First-principles data

Y2Au in Pnma, (001) surface, 13.3 Å film / hybrid DFT (HSE06) / computed band-gap energy: 0.00 eV